First-principles data

[r2SCAN on r2SCAN+rVV10 geometries] densified non-crystalline SiO2, one Kr atom, one amorphous cell, at its Si8O8 ring bottleneck, nearest atom 1.84 Å from the center in the gas-free matrix, minimum penetrant–matrix distance Kr–O 2.57 Å (remark: not checked against measurements; the glass is a bond-switching model): bottleneck energy of the easiest permeation path through the glass, relative to the permeant in vacuum = 2.47 eV, activation energy for diffusion, from the most stable site to the top of the easiest path through the glass = 2.38 eV
[r2SCAN on r2SCAN+rVV10 geometries] porous methylated silica glass (SiCOH) containing two CH3 groups per three Si (modeled by Si27C18O45H54), one HF molecule, at the bottleneck in one periodic cell, closest contact 2.10 Å between H of the gas and H of the glass, opening centred 2.26 Å from the nearest atom of the undisturbed structure (remark: not checked against measurements; the glass is a bond-switching model; one of the path's saddles is unconfirmed, so the barrier may be too low; a lower path may be missing): bottleneck energy of the easiest permeation path through the glass, relative to the permeant in vacuum = -0.19 eV, activation energy for diffusion, from the most stable site to the top of the easiest path through the glass = 0.25 eV